ditantalum silicide (P4/nmm) | DFT (LDA) | near-Fermi-level density of states (DOS, window half-width ≈ 0.2 eV) 0.481 states/eV per atom
AlB2N3 (P63mc) | DFT-r2SCAN | cell parameter a 2.749 Å | lattice constant c 13.59 Å | density 3.385 g/cm³ | avg. NN distance r_NN 1.598 Å | distance from boron to the closest atom in its first coordination shell 1.522 Å | d_max from B to its first coordination shell 1.676 Å